First-principles data

formula & system & method & remark & shortest C–N bond length [Å] & length of the longest carbon–nitrogen bond [Å] & internuclear distance of the carbon-carbon bond [Å] & vertical distance above the highest heavy atom of the adsorbate-free surface [Å] \\
\hline
α-cristobalite SiO2(101) with 4.9 single silanols per nm² & C atom (in C16H36MgN4; bonded to 2 N and C; one of 2 alike) of reacted bis(N,N'-diisopropylacetamidinato)magnesium (turned into C16H36MgN4 (with H2 from the slab, on O)), coverage 0.61 per nm² & r2SCAN+rVV10 & other products may be lower & 1.32 & 1.34 & 1.50 & 2.5 \\